isolated slab with 6 metal-atom layers built from bulk ferroelectric Pca21 HfO2 in the (001) orientation, polar axis c, at +1.5% biaxial strain, bare, faces named by its polarization as cut / r2SCAN+rVV10 (remark: not checked against measurements) / in-plane stress along the cell's 5.09 Å edge (of the equally strained bulk crystal, positive if tensile) 7.26 GPa / in-plane stress perpendicular to the cell's 5.09 Å edge (of the equally strained bulk crystal, positive if tensile) 7.00 GPa / in-plane shear stress magnitude along the cell's 5.09 Å edge (of the equally strained bulk crystal) 0.02 GPa